Simulation summary

the gas-phase reaction Ru(dmap)3 + H2O → Ru(OH)(dmap)2 + Hdmap, dmap: 1-dimethylamino-2-propoxo by transition-state theory on PBE0-D3(BJ) (remark: not checked against measurements; the saddle lies below the separated products; the reactants first form a complex; the barrier from the reactants' complex may be much higher) -> log10 of the reaction frequency per molecule (s⁻¹) in 100 Pa of co-reactant at 200 °C 4.7, log10 of the reaction frequency per molecule (s⁻¹) in 100 Pa of co-reactant at 300 °C 4.2, log10 of the reaction frequency per molecule (s⁻¹) in 100 Pa of co-reactant at 400 °C 3.9
the gas-phase reaction Rh(allyl)(C2H4)2 + NH3 → Rh(NH2)(C2H4)2 + propene by transition-state theory on ωB97M-V//PBE0-D3(BJ) (remark: not checked against measurements; the saddle lies below the separated products; the barrier from the reactants' complex may be much higher) -> log10 of the reaction frequency per molecule (s⁻¹) in 100 Pa of co-reactant at 200 °C -8.7, log10 of the reaction frequency per molecule (s⁻¹) in 100 Pa of co-reactant at 300 °C -6.8, log10 of the reaction frequency per molecule (s⁻¹) in 100 Pa of co-reactant at 400 °C -5.5
gas-phase reaction WO2Br2 + SiH4 → WO2HBr + SiH3Br by transition-state theory on ωB97M(2)//PBE0-D3(BJ) (remark: not checked against measurements) -> log10 of the reaction frequency per molecule (s⁻¹) in 100 Pa of co-reactant at 200 °C -9.3, log10 of the reaction frequency per molecule (s⁻¹) in 100 Pa of co-reactant at 300 °C -7.2, log10 of the reaction frequency per molecule (s⁻¹) in 100 Pa of co-reactant at 400 °C -5.7
the gas-phase reaction Sn(OMe)4 + HF → SnF(OMe)3 + MeOH by transition-state theory on r2SCAN-D4//PBE0-D3(BJ) (remark: not checked against measurements; the saddle lies below the separated products; the reactants first form a complex; the barrier from the reactants' complex may be much higher; at the collision or kT/h limit) -> log10 of the reaction frequency per molecule (s⁻¹) in 100 Pa of co-reactant at 200 °C 6.9, log10 of the reaction frequency per molecule (s⁻¹) in 100 Pa of co-reactant at 300 °C 6.9
gas-phase reaction AlMe2(OiPr) + H2O → AlMe(OH)(OiPr) + CH4 by transition-state theory on r2SCAN-D4//PBE0-D3(BJ) (remark: not checked against measurements; the reactants first form a complex; the barrier from the reactants' complex may be much higher) -> log10 of the reaction frequency per molecule (s⁻¹) in 100 Pa of co-reactant at 200 °C 4.8, log10 of the reaction frequency per molecule (s⁻¹) in 100 Pa of co-reactant at 300 °C 4.3, log10 of the reaction frequency per molecule (s⁻¹) in 100 Pa of co-reactant at 400 °C 4.1
the gas-phase reaction Sb(NEt2)3 + NH3 → Sb(NH2)(NEt2)2 + HNEt2 by transition-state theory on r2SCAN-D4//PBE0-D3(BJ) (remark: not checked against measurements; the barrier from the reactants' complex may be much higher) -> log10 of the reaction frequency per molecule (s⁻¹) in 100 Pa of co-reactant at 200 °C -5.3, log10 of the reaction frequency per molecule (s⁻¹) in 100 Pa of co-reactant at 300 °C -4.0, log10 of the reaction frequency per molecule (s⁻¹) in 100 Pa of co-reactant at 400 °C -3.1
the gas-phase reaction TaCl5 + SiH4 → TaHCl4 + SiH3Cl by transition-state theory on PBE0-D3(BJ) (remark: not checked against measurements) -> log10 of the reaction frequency per molecule (s⁻¹) in 100 Pa of co-reactant at 200 °C -4.5, log10 of the reaction frequency per molecule (s⁻¹) in 100 Pa of co-reactant at 300 °C -3.1, log10 of the reaction frequency per molecule (s⁻¹) in 100 Pa of co-reactant at 400 °C -2.2
the gas-phase reaction Si(nPr)(OMe)3 + HF → SiF(OMe)3 + C3H8 by transition-state theory on ωB97M-V//PBE0-D3(BJ) (remark: not checked against measurements; the barrier from the reactants' complex may be much higher) -> log10 of the reaction frequency per molecule (s⁻¹) in 100 Pa of co-reactant at 200 °C -12.6, log10 of the reaction frequency per molecule (s⁻¹) in 100 Pa of co-reactant at 300 °C -10.0, log10 of the reaction frequency per molecule (s⁻¹) in 100 Pa of co-reactant at 400 °C -8.2
the gas-phase reaction Ru(acac)3 + H2 → RuH(acac)2 + Hacac, acac: acetylacetonato by transition-state theory on ωB97M-V//PBE0-D3(BJ) (remark: not checked against measurements; oxidative addition wasn't searched) -> log10 of the reaction frequency per molecule (s⁻¹) in 100 Pa of co-reactant at 200 °C -7.9, log10 of the reaction frequency per molecule (s⁻¹) in 100 Pa of co-reactant at 300 °C -5.8, log10 of the reaction frequency per molecule (s⁻¹) in 100 Pa of co-reactant at 400 °C -4.3
gas-phase reaction ZrBr4 + H2S → ZrBr3(SH) + HBr by transition-state theory on r2SCAN-D4//PBE0-D3(BJ) (remark: not checked against measurements; the saddle lies below the separated products; the barrier from the reactants' complex may be much higher) -> log10 of the reaction frequency per molecule (s⁻¹) in 100 Pa of co-reactant at 200 °C -2.9, log10 of the reaction frequency per molecule (s⁻¹) in 100 Pa of co-reactant at 300 °C -1.8, log10 of the reaction frequency per molecule (s⁻¹) in 100 Pa of co-reactant at 400 °C -1.0
gas-phase reaction MoCpEt(CO)3 + H2 → MoCpH(CO)3 + C2H6 by transition-state theory on r2SCAN-D4//PBE0-D3(BJ) (remark: not checked against measurements; oxidative addition wasn't searched) -> log10 of the reaction frequency per molecule (s⁻¹) in 100 Pa of co-reactant at 200 °C -15.1, log10 of the reaction frequency per molecule (s⁻¹) in 100 Pa of co-reactant at 300 °C -11.7, log10 of the reaction frequency per molecule (s⁻¹) in 100 Pa of co-reactant at 400 °C -9.2
gas-phase reaction HfF4 + H2O → HfF3(OH) + HF by transition-state theory on ωB97M(2)//PBE0-D3(BJ) (remark: not checked against measurements; the saddle lies below the separated products; the barrier from the reactants' complex may be much higher) -> log10 of the reaction frequency per molecule (s⁻¹) in 100 Pa of co-reactant at 200 °C 2.9, log10 of the reaction frequency per molecule (s⁻¹) in 100 Pa of co-reactant at 300 °C 3.0, log10 of the reaction frequency per molecule (s⁻¹) in 100 Pa of co-reactant at 400 °C 3.1
gas-phase reaction RuBr3 + SiH4 → RuHBr2 + SiH3Br by transition-state theory on r2SCAN-D4//PBE0-D3(BJ) (remark: not checked against measurements; oxidative addition wasn't searched) -> log10 of the reaction frequency per molecule (s⁻¹) in 100 Pa of co-reactant at 200 °C 3.4, log10 of the reaction frequency per molecule (s⁻¹) in 100 Pa of co-reactant at 300 °C 3.3, log10 of the reaction frequency per molecule (s⁻¹) in 100 Pa of co-reactant at 400 °C 3.3
gas-phase reaction RuCp(dmpd) + NH3 → RuCp(NH2) + Hdmpd, dmpd: 2,4-dimethylpentadienyl by transition-state theory on ωB97M(2)//PBE0-D3(BJ) (remark: not checked against measurements; the saddle lies below the separated products; the barrier from the reactants' complex may be much higher) -> log10 of the reaction frequency per molecule (s⁻¹) in 100 Pa of co-reactant at 200 °C -16.4, log10 of the reaction frequency per molecule (s⁻¹) in 100 Pa of co-reactant at 300 °C -11.8, log10 of the reaction frequency per molecule (s⁻¹) in 100 Pa of co-reactant at 400 °C -8.6
the gas-phase reaction SiH2(NHtBu)2 + NH3 → SiH(NH2)(NHtBu)2 + H2 by transition-state theory on r2SCAN-D4//PBE0-D3(BJ) (remark: not checked against measurements; the barrier from the reactants' complex may be much higher) -> log10 of the reaction frequency per molecule (s⁻¹) in 100 Pa of co-reactant at 200 °C -11.9, log10 of the reaction frequency per molecule (s⁻¹) in 100 Pa of co-reactant at 300 °C -9.6, log10 of the reaction frequency per molecule (s⁻¹) in 100 Pa of co-reactant at 400 °C -7.9
gas-phase reaction MoOCl4 + HF → MoOFCl3 + HCl by transition-state theory on PBE0-D3(BJ) (remark: not checked against measurements; the barrier from the reactants' complex may be much higher) -> log10 of the reaction frequency per molecule (s⁻¹) in 100 Pa of co-reactant at 200 °C -0.4, log10 of the reaction frequency per molecule (s⁻¹) in 100 Pa of co-reactant at 300 °C 0.2, log10 of the reaction frequency per molecule (s⁻¹) in 100 Pa of co-reactant at 400 °C 0.6